Computed values

In2Al2AsSb3 (Fmm2, no. 42)
functional: BLYP
V/N: 33.4 Å3/atom

Fe3PtPdNi7 (Fmmm), Fmmm order with 100% unlike pairs
functional: PET-OMat-S (machine-learned potential)
V/N: 11.9 Å3/atom